DFT results

rev-vdW-DF2 gives orthorhombic Ba2SbTe2F3 in Aem2, No. 39 a calculated minimum direct band gap of 0.53 eV.
r²SCAN+rVV10 gives K2NiF6 in Fm-3m a calculated minimum direct band gap of 2.49 eV.